When Zr6WPt (space group I4/mmm, #139) (fixed Nb6WPt cell) is calculated with r²SCAN, the D(E) averaged from about 0.2 eV below to about 0.2 eV above EF is 1.002 states/eV per atom. When LiZnP (space group F-43m, #216) (under an applied pressure of 3 GPa) is calculated with ωB97X, the calculated smallest valence-to-conduction band gap at the same k-point is 7.420 eV. We ran r²SCAN on YSc5WO12 (space group P1) (+1% biaxial strain in the (001) plane) and found that its d_max from O to its first coordination shell is 2.324 angstrom and its strain along the (001) plane normal is -0.921 %. We ran Stillinger-Weber (force field) on CdHg4Zn3Te8 (space group R3m) and found that its V/N is 32 Å3/atom.